Simulation summary

r²SCAN+rVV10 predicts that the reaction EtOH → OEt* + H* (by O-H scission; EtOH = ethanol) on bare C54-TiSi2(001) (1.57 nm² cell) (remark: not checked against measurements; other bonds change too; the slab has a lower form) has a reaction energy from the separated reactants to the adsorbed products of -1.97 eV. HSE06 predicts that V2CAs (P63/mmc) (r2SCAN structure) has a Sharvin conductance per unit area through the (0001) plane of 0.722 ×10¹⁵ S/m², a Sharvin conductance per unit area through the (101̄0) plane of 0.542 ×10¹⁵ S/m², a Sharvin conductance per unit area through the (112̄0) plane of 0.535 ×10¹⁵ S/m² and a Sharvin conductance per unit area through the (101̄1) plane of 0.548 ×10¹⁵ S/m². transition-state theory on optB88-vdW//r²SCAN+rVV10 predicts that tetrakis(dimethylamido)hafnium adsorbed on a full inhibitor layer of N,N-dimethylaniline (bound by PhNMe2 → C8H10N* + ½ H2; 1.9 per nm²) on bare Ru(0001) surface (at a gas pressure of 10 Pa, in a 1.57 nm² simulation cell) (remark: not checked against measurements; with estimated vibrations) has a common logarithm of the fraction of sites occupied by the intact molecule at equilibrium at 250 °C, disregarding reactions of -6.0. RPBE ΔSCF on r²SCAN+rVV10 geometries gives a surface Rh atom (bonded to 9 Rh, and to Cl of the adsorbate; 0.1 Å above the adsorbate-free surface's top heavy atom; one of 4 alike) beside intact adsorbed TaCl5 on bare Rh(111) (coverage 1.01 per nm²) (remark: its lab check passed, but had no case like this) a Rh 3d5/2 binding energy (referenced to the Fermi level, calibrated to one measured line) of 306.82 eV and a ΔBE(Rh 3d5/2) vs. the substrate peak of -0.40 eV. PBEsol ΔSCF on r²SCAN+rVV10 geometries predicts that a C atom (in C11H22HfN3; bonded to H and 2 C, and to Ru of the surface; one of 2 alike) of reacted HfCp(NMe2)3 (split into C11H22HfN3 (on Al and Ru) and H (on Ru)) on clean (110)-oriented RuAl surface (1.00 nm⁻² coverage) (remark: not checked against measurements; other products may be lower) has a core-level C 1s binding-energy shift (relative to C bonded to H, 2 C and Hf in gaseous HfCp(NMe2)3, after adding the adsorbate-free surface's work function) of -1.11 eV. r²SCAN+rVV10//rev-vdW-DF2 gives CH₂CHCCH(ads) → CH₂CHCC(ads) + H(ads) on IrAl(110) with mixed Al/Ir termination (remark: not checked against measurements) a reaction energy for separately adsorbed reactants and products of 0.53 eV. rev-vdW-DF2 gives the surface reaction CHOH* → HCO* + H* on the Ni-terminated δ-Ni₂Si(100) surface (axes b < a < c) (remark: not checked against measurements) a reaction energy for separately adsorbed reactants and products of -0.46 eV. PBEsol on HSE06 geometries predicts that an oxygen-vacancy complex (O_C–V_C) in diamond (C) (charge -2, spin 1, about Cs symmetry, nucleus: C with 4 C at 1.54 to 1.55 Å, 4.42 Å from the atom with the most spin, mean of 2 alike) has an isotropic ¹³C hyperfine coupling constant of 14.3 MHz, an anisotropic ¹³C HFC A_aniso (A∥ = A_iso + 2A_aniso) of 1.69 MHz and a N↑ − N↓ in the atom's Voronoi cell of 0.027 electrons. r2SCAN gives a Ga atom (neighbours O at 1.87, 1.88, 2.08 and 2.09 Å; nearest metal Zn at 2.85 Å; 1.94 Å from the defect) with the most spin in its sphere at an O vacancy (charge +1; the missing O was bonded to 1 Ga and 3 Zn; nearest metals Ga at 1.9 Å, Zn at 2.2 Å, Zn at 2.3 Å, Zn at 2.5 Å and Zn at 3.5 Å) in amorphous Ga-Zn-O with Ga:Zn = 1:2 (remark: not checked against measurements; a learned potential made the glass; it may ionize in a larger cell; this method's Ga and In couplings were 30 to 70% too small in two measured radicals; the isotropic part lacks core polarization; this form is never the stable one in HSE06) an isotropic hyperfine parameter for ⁶⁹Ga of 2533 MHz, a ⁶⁹Ga hyperfine tensor eigenvalue closest to zero of 2477 MHz, an intermediate-magnitude principal component of the gallium-69 hyperfine interaction of 2480 MHz and a largest-magnitude principal value of the ⁶⁹Ga hyperfine tensor of 2642 MHz. r2SCAN predicts that an In atom (bonded to 5 O; to 6 O without the defect; 2.55 Å from the defect) at an O vacancy holding one H (charge -1; as H on metal; the missing O was bonded to 3 In and 1 Ga; nearest metals In at 2.0 Å, Ga at 2.1 Å, In at 2.5 Å, In at 3.3 Å and In at 3.6 Å) in amorphous In-Ga-O with In:Ga = 3:1 (remark: such values missed their lab check, which had only other elements; a learned potential made the glass; it may ionize in a larger cell; metals trap two of the electrons, and in HSE06 such forms are almost never as stable as charge +1; includes a lasting rearrangement of the glass) has a ¹¹⁵In C_Q of 206 MHz and a quadrupole asymmetry parameter η of 0.73. transition-state theory on r²SCAN+rVV10 gives the reaction N-H* + Ru(PhEt)(Et-chd) → N-Ru(Et-chd)(PhEt·H)* (Ru(PhEt)(Et-chd) = (1-ethyl-1,4-cyclohexadiene)(ethylbenzene)ruthenium) on AlN(0001) with a mixed 3:1 NH₂:NH₃ termination, one group on every top Al atom (at a gas pressure of 10 Pa, in a 1.00 nm² simulation cell) (remark: this method missed its lab check on sticking probabilities; a lower path may exist; crowded by its periodic images; includes a surface proton's move; the polar slab has an unscreened field; the product can fall back, so it assumes a further step that takes 1 s; with estimated vibrations) a log10 of net reaction events per site per second at 150 °C, disregarding competing reactions of -30.2, a log10 of net reaction events per site per second at 250 °C, disregarding competing reactions of -26.4, a log10 of net reaction events per site per second at 350 °C, disregarding competing reactions of -24.8 and a log10 of net reaction events per site per second at 450 °C, disregarding competing reactions of -23.7. r2SCAN predicts that an In atom (neighbours O at 2.10, 2.12, 2.20, 2.21, 2.24 and 2.35 Å; nearest metal In at 3.14 Å; 2.74 Å from the defect) at interstitial H (charge +1; as a hydroxyl; nearest metals In at 2.5 Å, Ga at 2.7 Å, In at 2.7 Å, In at 2.9 Å and Ga at 2.9 Å) in amorphous 2:1:2 indium-gallium-zinc oxide (remark: not checked against measurements; a learned potential made the glass; without the cell's charged background, about 0.2 eV higher per unit of positive charge; with the core hole its sign may differ) has an In 1s XPS binding energy shift (initial-state approximation) referenced to the mean of all In sites in the defect-free film of 0.17 eV and an initial-state In 1s core-level shift (CLS) from the same atom's binding energy in the pristine structure of 0.34 eV. rev-vdW-DF2 gives a single Ga_Al defect in the first atomic layer of Al₃Sc(111) (Al/Sc termination) (remark: this method missed its lab check on pure metals) a reaction energy of Ga-for-Al substitution by GaH₃ gas, with 3/2 H₂(g) and solid Al as by-products of -1.73 eV and a ΔE_seg (this site minus the equivalent site at 4.9 Å depth) of -0.14 eV. r²SCAN-D4/SMD//B3LYP-D4 with no outer waters gives the aqueous conversion of [Ce(H2O)9]⁴⁺ (tricapped trigonal prismatic, singlet) to [Ce(H2O)8]⁴⁺ (square antiprismatic, singlet) (balanced by liquid water) (remark: not checked against measurements) a standard Gibbs free energy change at 25 °C of 8.8 kJ mol⁻¹. ωB97X-D3(BJ) gives the reactant complex (RC) of the protolysis RuF₅(g) + N₂H₄(g) → Ru(NH₂NH)F₄(g) + HF(g) (S = 3/2) (remark: spin-contaminated) an entropy difference ΔS vs. free reactants (298 K, 1 bar) of -130.9 J/(mol K), a Hirshfeld charge of the first reactant fragment of -0.58 e and a total spin population on the atoms of the first reactant of 3.99. PBE0-D3(BJ)//ωB97X-D3(BJ) predicts that the gas-phase ion-pair formation e⁻ + AsH2(NMe2) → AsH2⁻ + NMe2⁺ + e⁻ (remark: not checked against measurements; a ground state's spin is unsure; the ion is taken intact, though it has a lower isomer) has a 0 K thermochemical threshold energy of 9.69 eV. LAK on r²SCAN geometries predicts that an In atom (bonded to 6 O; 3.64 Å from the defect) at interstitial H (charge -1; as a hydroxyl; nearest metals Zn at 2.2 Å, Zn at 2.3 Å, In at 2.5 Å, In at 2.6 Å and In at 2.6 Å) in amorphous In-Zn oxide (In:Zn = 1:3) (remark: such values missed their lab check, which had only other elements; a learned potential made the glass; it may ionize in a larger cell; metals trap two of the electrons, and in HSE06 such forms are almost never as stable as charge +1; includes a lasting rearrangement of the glass) has a ¹¹⁵In C_Q of -72 MHz. r²SCAN+rVV10//rev-vdW-DF2 predicts that TaCl₅* + AlH₃* → AlH₃Cl* + TaCl₄* on Al₃Ta(110) (Al termination) (remark: the same calculation in rev-vdW-DF2 missed its lab check) has an activation barrier with respect to the separately adsorbed reactants of 0.63 eV. r²SCAN+rVV10 predicts that Ce-doped tetragonal HfO₂ (P42/nmc) with 6.25% of the cation sites substituted (ε_xx = ε_yy = 0% referred to the polar phase's (001) plane, this phase's own lowest-energy orientation, one SQS realization, Hf₃₀Ce₂O₆₄) has a mass density ρ of 10.286 g/cm³ and an effective polar phonon frequency ω_eff of 139 cm⁻¹. LAK on r²SCAN geometries gives a Ga atom (bonded to 4 O at 1.80 to 1.86 Å) in amorphous Ga-Zn-O with Ga:Zn = 1:1 (pristine, quenched model 2) (remark: such values missed their lab check; a learned potential made the glass) a nuclear quadrupole coupling constant C_Q of ⁷¹Ga of 9.5 MHz. rev-vdW-DF2 gives the reaction Ru(cyclo[CCHCHCHCH])(Cp)* → Ru(Cp)* + cyclo[CCHCHCHCH]* on Ru/Si-terminated CsCl-type RuSi(110) (remark: this method missed its lab check; the saddle has no imaginary mode on a rigid slab; the barrier may be too low, as DFT didn't follow the whole path) an activation energy (E_a) relative to the adsorbed reactant state of 1.12 eV. r²SCAN molecular dynamics predicts that a primary knock-on nitrogen atom in Si₃N₄ (β-phase Si₃N₄, primary knock-on atom off the C_3 axes, 3-fold coordinated by Si, 182-atom simulation cell at 0 K, launched in the [0.21 -0.78 0.57 1] direction, 27° from head-on with a bonded neighbour, aimed to miss the Si atom 1.5 Å ahead by 0.8 Å) (remark: not checked against measurements) has a stored defect energy after relaxation (24.8 eV PKA) of 9.93 eV. PBEsol predicts that the band of the O-H stretch of hydrogen-bonded OH bonded to Si (the lower in wavenumber of 2 such; one mode per cell) at the reacting site after the step O-H* + Hf(MeCp)2Me(OMe) → O-Hf(MeCp)2(OMe)* + CH4 on OH-terminated α-cristobalite SiO₂(101) with 4.9 single Si-OH groups per nm² (cell covering 1.6 square nanometres) (remark: the product may have lower forms) has an average length of the stretching bonds of 0.998 angstrom. r2SCAN predicts that a freestanding [110]-oriented nanowire, 0.82 nm in diameter, of Ir (Fm3̄m) (10-atom repeat unit, axial transport at 300 K) (remark: not checked against measurements; magnetic here, unlike the bulk, perhaps spuriously; functionals differ widely on its moments) has a ballistic conductance G with a rigid -0.2 eV shift of the Fermi level of 12.6 G₀, a ballistic conductance G with a rigid -0.1 eV shift of the Fermi level of 11.9 G₀, a ballistic conductance G with a rigid +0.1 eV shift of the Fermi level of 11.5 G₀ and a ballistic conductance G with a rigid +0.2 eV shift of the Fermi level of 11.4 G₀. HSE06 ΔSCF predicts that a Si atom (bonded to 1 O at 1.66 Å, 1 N at 1.80 Å and 2 Si at 2.37 to 2.45 Å; 0.8 Å into the Si from the interface) in a stack of Si₂N₂O/Si(001) stack (remark: atoms' shifts narrowly missed their lab check; one small model of the interface; the frozen core made Si's shifts 12% too large in test molecules) has a ΔBE(Si 2p) vs. the mean in the Si interior of 1.97 eV. transition-state theory with Eckart tunneling on PBE0-D3(BJ)//ωB97X-D3(BJ) gives the gas-phase reaction HCl + Si(NH2)3 → H + SiCl(NH2)3 (second reactant: a molecular model of a K centre, which is a threefold Si with an unpaired electron; surface modeled: silicon nitride) (remark: not checked against measurements) a log₁₀ of the second-order rate constant (cm³ molecule⁻¹ s⁻¹) in the infinite-pressure limit at 100 °C of -16.2, a log₁₀ of the second-order rate constant (cm³ molecule⁻¹ s⁻¹) in the infinite-pressure limit at 200 °C of -15.5, a log₁₀ of the second-order rate constant (cm³ molecule⁻¹ s⁻¹) in the infinite-pressure limit at 300 °C of -15.0 and a log₁₀ of the second-order rate constant (cm³ molecule⁻¹ s⁻¹) in the infinite-pressure limit at 400 °C of -14.7. ωB97M-V//ωB97X-D3(BJ) predicts that the gas-phase dissociation Cu(acac)(N2)⁻ → Cu(N2)⁻ + acac (acac: acetylacetonato) (remark: not checked against measurements; the ion is at best metastable) has a fragmentation energy at 0 K of 2.72 eV. RPBE gives O diffusion along the coincidence interface of Cu(111) with Ta-terminated WC-type TaN(0001) (4:3 heterointerface supercell, azimuthal angle 30°, misfit strain of -0.6% and -0.6% accommodated in TaN) (remark: the same calculation in r2SCAN missed its lab check; an idealized interface) an energy of substitutional O above the most favourable O configuration there of 0.00 eV and a relative energy of interstitial O, referenced to the most stable O state there of 0.07 eV. rev-vdW-DF2 on r²SCAN+rVV10 geometries predicts that the reaction Si-N + NH3 → Si-NH2 + H-N of one molecule with one Si-N bond in hydrogenated amorphous silicon carbonitride (a-SiCN:H, 39 at.% H, Si₃₆N₂₂C₂₈H₅₄ cell) (one typical 1.77 Å Si–N bond, bonded neighbours: 1 N and 3 C for the target Si, 3 Si for the outgoing N, whose back-bonds lie at 113° and 119° to the bond) (remark: the same calculation in r2SCAN+rVV10 missed its lab check on reaction energies; the glass is a bond-switching model) has an E(product) − E(empty glass) − E(free molecule) of 1.18 eV. PBEsol predicts that wurtzite GaN with Be on 4.17% of the cation sites and O on 4.17% of the anion sites (fully relaxed, single Ga₄₆Be₂N₄₆O₂ SQS) (remark: the same calculation in HSE06 missed its lab check) has a computed band gap (counting any defect levels) of 1.92 eV. ωB97X-D3(BJ) predicts that gaseous Al(SiH3)Cl2⁻ (doublet, anion of: dichloro(silyl)aluminium) has a Hirshfeld partial charge on aluminum of 0.04 e, a Hirshfeld partial charge on the silyl ligand of -0.32 e, a Hirshfeld charge q(Cl) per atom of -0.36 e, a Hirshfeld ρ_s(Al) of 0.71, a Hirshfeld-partitioned spin population of the silyl substituent of 0.15 and an integrated spin density on each Cl atom (Hirshfeld partitioning) of 0.07. r2SCAN predicts that an H atom (neighbours In at 1.86 Å (which has 5 O), In at 1.87 Å (5 O); nearest O at 2.40 and 2.54 Å) at interstitial H (charge -1; as H on metal; nearest metals In at 1.9 Å, In at 1.9 Å, In at 2.7 Å, In at 2.7 Å and In at 3.4 Å) in glassy In₂O₃ (remark: such values missed their lab check, which had only other elements; a learned potential made the glass; usually not the lowest form at this charge; includes a lasting rearrangement of the glass) has a C_Q(²H) of 0.072 MHz and a quadrupole asymmetry parameter η of 0.09.